First-principles data

Task: estimate the PBEsol result for Pd3Cu2AuPt2 in C2/m (+2.4% uniaxial strain along [010]).
Answer: cell volume per atom 14 Å3/atom

Task: estimate the optB88-vdW result for IrMn2 in Fd-3m (remark: doubtful: it includes the strain energy of another functional's geometry).
Answer: formation energy -0.1 eV atom⁻¹

Q: What does HSE06 give for HfPbS3 in R3c?
A: The mass density is 6.732 g/cm³, the mean NN distance is 2.582 Å, the lattice parameter a is 6.919 Å, the lattice parameter c is 17.20 Å and the closest interatomic contact involving lead is 2.951 Å.
In the lab, HfPbS3 (orthorhombic, Pnma) shows a density of 6.84 g/cm³ (X-ray density).

Q: What does r2SCAN give for SnGe2Si3N8 in Pm?
A: The theoretical band gap Eg is 3.0 eV.

Task: estimate the r2SCAN+rVV10 result for Fe2AsI in R3m (at 4.5 GPa).
Answer: total magnetic moment per atom 1.2 μB/atom

Task: estimate the LAK result for NiCo2Ge2 in P4/mbm (at 5 GPa).
Answer: D(E) averaged from about 0.2 eV below to about 0.2 eV above EF 0.655 states/eV per atom

Q: What does LAK give for D019 Mn3Ge (+0.75% uniaxial strain along [0001])?
A: The theoretical band gap Eg is 0.0 eV.
In the lab, unstrained Mn3Ge (phase not stated) shows a band gap of 0 eV (a metal, no gap).

Task: estimate the r2SCAN result for Rb2HgSnSe4 in I-42m (remark: without LO-TO splitting).
Answer: ω_max(Γ) 236 cm^-1